DFT results

The substitutional Ni-Cl pair (both on Cu sites) in Cu (Fm3̄m) (108-site supercell) was studied in r²SCAN (remark: this method missed its lab check on indium's pairs in Cu and Ag), where its Eb of the most stable configuration found (Eb > 0 for attraction) equals 0.026 eV.
Within r²SCAN, the F-S pair, with F off-centre on a vacant Mo site and S on the Mo site, in Mo (Im3̄m) (108-site supercell, 5.00 Å apart, on lattice sites 4.46 Å apart, sharing no host neighbours, F beside 5 Mo) (remark: this method missed its lab check on indium's pairs in Cu and Ag; may include binding to the vacancy beside F) is found to have a binding energy Eb (positive values indicate an attractive interaction) of -0.008 eV.
Within RPBE on rescaled r²SCAN geometries, the interstitial-interstitial B–O complex in Ru (P6₃/mmc) (96-site supercell, 1.55 Å apart, sharing 3 host neighbours, B beside 6 Ru, O beside 4 Ru) (remark: not checked against measurements; may not be converged with the cell's size) is found to have a binding energy Eb (positive values indicate an attractive interaction) of -1.170 eV.